Simulation summary

According to PET-OMAD-S (machine-learned potential), Zr4NiPt3Ge4 in Pm (+3% strain along [010], no Poisson relaxation) has a strain energy of 10.50 meV/atom and a uniaxial stress σ (positive in tension) of 6.526 GPa.

According to PET-OMat-S (machine-learned potential), tetragonal YC2 in I4/mmm (+1% axial strain in the [110] direction) has a strain energy of 0.752 meV/atom and a uniaxial stress σ (positive in tension) of 1.707 GPa.

According to r2SCAN, PdCuAsO in P4/nmm (+1.5% biaxial strain in the (001) plane, other dimensions held) (remark: doubtful) has a strain energy of 5.634 meV/atom.

At the PET-OMat-S+D3(BJ) (machine-learned potential) level, Ag3PSe4 in Pmn21 (-0.8% (100) biaxial strain) shows a strain energy of 0.630 meV/atom and a mean in-plane stress (negative in compression) of -0.535 GPa.

At the PET-OMAD-S+D3(BJ) (machine-learned potential) level, SbAs3Se6 in P21/m (-1.6% uniaxial strain along [100]) shows a strain energy of 0.928 meV/atom and a uniaxial stress σ (positive in tension) of -0.818 GPa.

At the SevenNet-l3i5 (machine-learned potential) level, DyCu2Si2 in I4/mmm (+1% uniaxial strain along [001]) shows a strain energy of 0.538 meV/atom and a uniaxial stress σ (positive in tension) of 1.101 GPa.

At the PET-OMAD-S+D3(BJ) (machine-learned potential) level, RuAl2 in I4/mmm (-1% axial strain in the [110] direction) shows a strain energy of 1.118 meV/atom and a uniaxial stress σ (positive in tension) of -2.822 GPa.

According to PBEsol, Y2C3N6 in R-3c (+2.4% biaxial strain in the (0001) plane) has a strain energy of 4.960 meV/atom and a mean in-plane stress (negative in compression) of 2.221 GPa.

According to rSCAN, ScTaO4 in Cmmm (-1% axial strain in the [010] direction) has a strain energy of 1.339 meV/atom and a uniaxial stress σ (positive in tension) of -3.187 GPa.

At the r2SCAN level, MgHg3Se4 in Pc (+2% uniaxial strain along [001], other dimensions held) shows a strain energy of 2.600 meV/atom and a uniaxial stress σ (positive in tension) of 1.469 GPa.

According to GFN1-xTB (tight binding), hcp Ru in P63/mmc (+3.38% shear strain between [1-100] and [0001]) has a strain energy of 6.963 meV/atom and a shearing stress of 4.504 GPa.

At the PET-MAD-S 1.6 (machine-learned potential) level, IrIn2 in Fddd (-1.5% (001) biaxial strain) shows a strain energy of 5.873 meV/atom and a mean in-plane stress (negative in compression) of -3.114 GPa.

At the PBEsol level, β-SnS (-2% (010) biaxial strain) shows a strain energy of 8.086 meV/atom and a mean in-plane stress (negative in compression) of -2.724 GPa.

According to PBEsol, CrSi in P213 ((110) biaxial strain, ε∥ = +3%, ε⊥ = 0) has a strain energy of 32.28 meV/atom and a mean in-plane stress (negative in compression) of 13.66 GPa.

According to PET-OMat-S (machine-learned potential), MoCr3Al2C2 in P3m1 ((10-10) biaxial strain, ε∥ = +1%, ε⊥ = 0) has a strain energy of 2.955 meV/atom and a mean in-plane stress (negative in compression) of 3.949 GPa.

At the rev-vdW-DF2 level, rhombohedral Bi2Se3 in R-3m (+3% uniaxial strain along [1-100], other dimensions held) shows a strain energy of 6.253 meV/atom and a uniaxial stress σ (positive in tension) of 2.281 GPa.

According to HSE12s, Ca8Co in Fm-3m (+1.5% strain along [110], no Poisson relaxation) has a strain energy of 1.011 meV/atom and a uniaxial stress σ (positive in tension) of 0.522 GPa.

According to PET-OMAD-S (machine-learned potential), Pb2Cd2SnS5 in I4mm (-0.5% (110) biaxial strain) has a strain energy of 0.562 meV/atom and a mean in-plane stress (negative in compression) of -0.758 GPa.

According to MACE-MPA-0 (machine-learned potential), V2CoGa in Immm ([001]–[010] shear strain: +2.25%) (remark: doubtful: it relaxed to a cell whose proportions differ from the given one's by over 8%) has a strain energy of 1.783 meV/atom and a shearing stress of 1.987 GPa.

At the rVV10 level, C18H12F4 in P-1 (+2% strain along [010], no Poisson relaxation) shows a strain energy of 0.172 meV/atom and a uniaxial stress σ (positive in tension) of 0.364 GPa.

At the PBEsol level, BaMgCu in P4/nmm (+2% (001) biaxial strain) (remark: doubtful) shows a strain energy of 1.195 meV/atom.

At the PET-MAD-S 1.6 (machine-learned potential) level, Mg2Ag3PdAl4 in P1 (+0.8% axial strain in the [100] direction) (remark: doubtful) shows a strain energy of 0.359 meV/atom and a uniaxial stress σ (positive in tension) of 0.830 GPa.

At the rigid-ion Morse (force field) level, BaAl2O4 in P6322 (+2.4% uniaxial strain along [0001]) shows a strain energy of 4.420 meV/atom and a uniaxial stress σ (positive in tension) of 4.010 GPa.

At the SevenNet-l3i5 (machine-learned potential) level, Zr12AlGaO2 in R-3 (+1% biaxial strain in the (0001) plane) shows a strain energy of 1.906 meV/atom and a mean in-plane stress (negative in compression) of 1.467 GPa.

According to PET-OMat-S (machine-learned potential), Ti12FeCo3 in C2/m (-2% biaxial strain in the (001) plane) has a strain energy of 7.821 meV/atom and a mean in-plane stress (negative in compression) of -4.231 GPa.

At the PET-OMAD-S (machine-learned potential) level, L11 PtCu in R-3m (+0.8% biaxial strain in the (10-10) plane) shows a strain energy of 1.761 meV/atom and a mean in-plane stress (negative in compression) of 2.588 GPa.

At the GFN1-xTB (tight binding) level, Ga3Al5PAs7 in Pm (+1.6% uniaxial strain along [001], other dimensions held) shows a strain energy of 2.009 meV/atom and a uniaxial stress σ (positive in tension) of 1.769 GPa.

At the r2SCAN level, Mn2CoSi3 in Cmmm (+1.5% axial strain in the [100] direction) (remark: doubtful) shows a strain energy of 2.402 meV/atom.

According to PET-OMat-S (machine-learned potential), AgAl4 in R-3m (-3.6% axial strain in the [1-100] direction) has a strain energy of 4.780 meV/atom and a uniaxial stress σ (positive in tension) of -2.621 GPa.

At the N12 level, InGa4N2As3 in R3m (+1.2% axial strain in the [11-20] direction) shows a strain energy of 0.046 meV/atom and a uniaxial stress σ (positive in tension) of 0.413 GPa.

At the PET-OMat-S (machine-learned potential) level, V3Mo2 in R-3m (+3% uniaxial strain along [11-20], other dimensions held) shows a strain energy of 10.06 meV/atom and a uniaxial stress σ (positive in tension) of 7.255 GPa.

At the PET-OMAD-S (machine-learned potential) level, YNiAl3 in Pnma (-0.75% axial strain in the [010] direction) shows a strain energy of 0.380 meV/atom and a uniaxial stress σ (positive in tension) of -0.960 GPa.